We ran ωB97M-V//ωB97X-D3(BJ) on gaseous BrF3 (name: bromine trifluoride) and found that its change in the cation's energy on relaxing from the neutral's geometry is -0.30 eV and its change in the anion's energy on relaxing from the neutral's geometry is -1.76 eV.
When gaseous TaF4Cl (name: chlorotetrafluorotantalum) is calculated with ωB97M-V//ωB97X-D3(BJ), the change in the cation's energy on relaxing from the neutral's geometry is -1.62 eV and the change in the anion's energy on relaxing from the neutral's geometry is -0.57 eV.
When gaseous GaH(OiPr) (name: hydrido(isopropoxo)gallium) is calculated with ωB97M-V//ωB97X-D3(BJ), the change in the cation's energy on relaxing from the neutral's geometry is -1.10 eV and the change in the anion's energy on relaxing from the neutral's geometry is -0.56 eV.
We ran ωB97M-V//ωB97X-D3(BJ) on gaseous AlMe(OH) (name: hydroxo(methyl)aluminium) and found that its change in the cation's energy on relaxing from the neutral's geometry is -0.88 eV and its change in the anion's energy on relaxing from the neutral's geometry is -0.23 eV.
We ran ωB97M-V//ωB97X-D3(BJ) on gaseous Ti(NH2)2(NMe2) (name: diamido(dimethylamido)titanium) and found that its change in the cation's energy on relaxing from the neutral's geometry is -0.25 eV.
We ran ωB97M-V//ωB97X-D3(BJ) on gaseous GaHI (name: hydridoiodogallium) and found that its change in the cation's energy on relaxing from the neutral's geometry is -1.05 eV and its change in the anion's energy on relaxing from the neutral's geometry is -0.64 eV.
When gaseous LiH (name: lithium hydride) is calculated with ωB97M-V//ωB97X-D3(BJ), the change in the cation's energy on relaxing from the neutral's geometry (the cation is in loosely held pieces) is -0.38 eV.
We ran ωB97M-V//ωB97X-D3(BJ) on gaseous BClBr2 (name: dibromochloroborane) and found that its change in the cation's energy on relaxing from the neutral's geometry is -0.35 eV and its change in the anion's energy on relaxing from the neutral's geometry is -0.54 eV.